DFT results

mBJ run on SnF4 [C2/c, No. 15] (remark: doubtful) finished: directional harmonic mean hole mass ⟨1/m_h*⟩⁻¹ = 4.227 m₀
PBEsol run on Ti4Pb2O9F2 [C2/m, No. 12], (010) plane strained biaxially by -2% finished: directional harmonic mean hole mass ⟨1/m_h*⟩⁻¹ = 1.595 m₀, E(ε) − E(0) = 6.794 meV/atom, mean biaxial stress (tension positive) = -3.859 GPa